Compound & Space group & Case & Theory & Remark & Result \\
\hline
Hg$_5$Se$_2$Te$_3$ & I$\bar{4}$m2, No. 119 & fixed Cd$_5$Se$_2$Te$_3$ cell & r2SCAN meta-GGA & - & average nearest-neighbor distance 2.744 Å; ⟨d$_{NN}$⟩ (Hg site, 4-fold coordination) 2.768 Å \\
SnPt$_2$Se$_6$ & P$\bar{3}$m1, No. 164 & +1.5% biaxial strain parallel to (0001), zero out-of-plane strain & r2SCAN+D3(BJ) & - & average nearest-neighbor distance 2.593 Å; distance from selenium to the closest atom in its first coordination shell 2.531 Å; longest Se–neighbour distance in the first coordination sphere 2.712 Å \\
ZnHgS$_2$ & Pmn2$_1$, No. 31 & +1.5% biaxial strain parallel to (001), zero out-of-plane strain & HSE06 hybrid DFT & - & average nearest-neighbor distance 2.432 Å; distance from zinc to the closest atom in its first coordination shell 2.403 Å; longest Zn–neighbour distance in the first coordination sphere 2.452 Å \\
TiFe2Co2Au & Imm2 & +2% biaxial strain in the (001) plane, other dimensions held & r2SCAN meta-GGA & doubtful & average nearest-neighbor distance 2.538 Å; distance from iron to the closest atom in its first coordination shell 2.414 Å; longest Fe–neighbour distance in the first coordination sphere 2.484 Å \\
LaPdAl & P-6m2 & on the lattice of LaPdGa & r2SCAN meta-GGA & - & average nearest-neighbor distance 2.808 Å; ⟨d$_{NN}$⟩ (Al site, 3-fold coordination) 2.581 Å \\
hexagonal Mn$_3$Ge & P6$_3$/mmc, No. 194 & +2.4% biaxial strain parallel to (0001), zero out-of-plane strain & r2SCAN meta-GGA & - & average nearest-neighbor distance 2.709 Å; distance from manganese to the closest atom in its first coordination shell 2.709 Å; longest Mn–neighbour distance in the first coordination sphere 2.827 Å \\
Be$_3$Hg$_2$ZnS$_6$ & P3m1, No. 156 & -3.6% biaxial strain parallel to (0001), zero out-of-plane strain & r2SCAN meta-GGA & - & average nearest-neighbor distance 2.175 Å; distance from mercury to the closest atom in its first coordination shell 2.398 Å; longest Hg–neighbour distance in the first coordination sphere 2.501 Å \\
LaFe$_2$C$_2$ & I4/mmm, No. 139 & +4.5% biaxial strain parallel to (001), zero out-of-plane strain & r2SCAN meta-GGA & - & average nearest-neighbor distance 2.188 Å; distance from carbon to the closest atom in its first coordination shell 1.950 Å; longest C–neighbour distance in the first coordination sphere 1.950 Å \\
BaLaSi$_2$Ge$_2$ & P$\bar{3}$m1, No. 164 & fixed BaLaAl$_2$Ge$_2$ cell & r2SCAN meta-GGA & - & average nearest-neighbor distance 2.793 Å; ⟨d$_{NN}$⟩ (Si site, 3-fold coordination) 2.559 Å \\
YVO4 & I41/amd & +1.5% uniaxial strain along [001], other dimensions held & r2SCAN meta-GGA & - & average nearest-neighbor distance 1.814 Å; distance from vanadium to the closest atom in its first coordination shell 1.716 Å; longest V–neighbour distance in the first coordination sphere 1.716 Å \\
AlBN$_2$ & Cm, No. 8 & +1% biaxial strain parallel to (100), zero out-of-plane strain & r2SCAN+rVV10 & - & average nearest-neighbor distance 1.595 Å; distance from boron to the closest atom in its first coordination shell 1.505 Å; longest B–neighbour distance in the first coordination sphere 1.523 Å \\
Y$_4$S$_2$TeSeH$_4$ & C2/m, No. 12 & fixed La$_4$S$_2$TeSeH$_4$ cell & r2SCAN meta-GGA & - & average nearest-neighbor distance 2.580 Å; ⟨d$_{NN}$⟩ (Y site, 3-fold coordination) 2.382 Å \\
BN & P$\bar{6}$m2, No. 187 & under uniaxial strain of -4.5% in the [1$\bar{1}$00] direction, other dimensions fixed & r2SCAN+rVV10 & - & average nearest-neighbor distance 1.395 Å; distance from boron to the closest atom in its first coordination shell 1.395 Å; longest B–neighbour distance in the first coordination sphere 1.419 Å \\
Mo$_2$Ru$_4$AgAl & R$\bar{3}$m, No. 166 & fixed Mo$_2$Ru$_4$CuAl cell & r2SCAN meta-GGA & - & average nearest-neighbor distance 2.552 Å; ⟨d$_{NN}$⟩ (Ag site, 14-fold coordination) 2.816 Å \\
GeClBr & Pnma, No. 62 & fixed GeClI cell & r2SCAN+rVV10 & - & average nearest-neighbor distance 2.436 Å; ⟨d$_{NN}$⟩ (Br site, 2-fold coordination) 2.683 Å \\
Li2GaRhO4 & P2/m & on the lattice of Li2InRhO4 & r2SCAN meta-GGA & - & average nearest-neighbor distance 2.089 Å; ⟨d$_{NN}$⟩ (Ga site, 6-fold coordination) 2.049 Å \\
NiSb$_2$ & Fm$\bar{3}$m, No. 225 & fixed PtSb$_2$ cell & r2SCAN meta-GGA & - & average nearest-neighbor distance 2.857 Å; ⟨d$_{NN}$⟩ (Ni site, 8-fold coordination) 2.857 Å \\
Cd$_2$Sc$_3$InO$_8$ & R$\bar{3}$m, No. 166 & -3.6% biaxial strain parallel to (0001), zero out-of-plane strain & r2SCAN meta-GGA & - & average nearest-neighbor distance 2.089 Å; distance from oxygen to the closest atom in its first coordination shell 2.071 Å; longest O–neighbour distance in the first coordination sphere 2.144 Å \\
CsAuCdSe2 & Cmme & +1.5% biaxial strain in the (001) plane, other dimensions held & r2SCAN meta-GGA & - & average nearest-neighbor distance 2.754 Å; distance from cadmium to the closest atom in its first coordination shell 2.712 Å; longest Cd–neighbour distance in the first coordination sphere 2.712 Å \\
rutile NbO2 & P42/mnm & on the lattice of MoO2 & r2SCAN meta-GGA & - & average nearest-neighbor distance 1.991 Å; ⟨d$_{NN}$⟩ (Nb site, 6-fold coordination) 2.029 Å \\
CsSnH & Ama2, No. 40 & [010]–[100] shear strain: +0.75% & HSE06 hybrid DFT & - & average nearest-neighbor distance 2.166 Å; distance from hydrogen to the closest atom in its first coordination shell 1.798 Å; longest H–neighbour distance in the first coordination sphere 1.798 Å \\
Cu$_2$Al$_3$ & P$\bar{3}$m1, No. 164 & fixed Pt$_2$Al$_3$ cell & r2SCAN meta-GGA & - & average nearest-neighbor distance 2.546 Å; ⟨d$_{NN}$⟩ (Cu site, 11-fold coordination) 2.694 Å \\
GaAlPBi & Pmm2, No. 25 & fixed GaAlPSb cell & r2SCAN meta-GGA & - & average nearest-neighbor distance 2.459 Å; ⟨d$_{NN}$⟩ (Bi site, 4-fold coordination) 2.637 Å \\
TiSe$_2$Cl$_2$ & P$\bar{1}$, No. 2 & fixed ZrSe$_2$Cl$_2$ cell & r2SCAN+D3(BJ) & - & average nearest-neighbor distance 2.377 Å; ⟨d$_{NN}$⟩ (Ti site, 8-fold coordination) 2.620 Å \\